DFT results

Within EAM (force field), PdNi6 (R-3m, rhombohedral) is found to have a bulk modulus B of 169 GPa.